| crystal | symmetry | case | method | remark | specific surface energy [J m⁻²] |
|---|---|---|---|---|---|
| Pd2CaPAs | I4mm, tetragonal | (100) surface, t_film = 8.4 Å | DFT (r2SCAN) | - | 0.95 |
| ZnAg2La | R-3m, rhombohedral | (11-20) surface, t_film = 11.4 Å | PET-OMAD-S (machine-learned potential) | - | 0.89 |
| CN | Pnnm | (010) surface, 15.8 Å film | r2SCAN+D3(BJ) | doubtful: it includes the strain energy of another functional's geometry | 2.46 |
| orthorhombic yttrium indate | - | (100) surface, t_film = 11.6 Å | DFT-PBEsol | - | 1.27 |